HSE predicts that CuCd2InSe4 in I-42m has a formation energy of -0.67 eV/atom.
GGA-PBEsol gives Sr4Au3Sn in Pmm2 a formation energy of -0.68 eV/atom.
r²SCAN predicts that Zr6NiSn2 in P-62m, #189 has a formation energy of -0.49 eV/atom.
PET-MAD-S 1.6 (machine-learned potential) gives Ta4Si3P in R-3m a formation energy of -0.16 eV/atom.
r²SCAN predicts that Mn3Pt in Pm-3m, #221 (remark: not the ground state; doubtful) has a formation energy of -0.33 eV/atom.
HSE gives NbWNi2Rh2 in Imm2, #44 a formation energy of -0.02 eV/atom.
r²SCAN gives B3AlP3As in Pmm2 a formation energy of -0.29 eV/atom.
RPA@r²SCAN gives TiRuCo2Si5 in P3m1, #156 a formation energy of -0.32 eV/atom.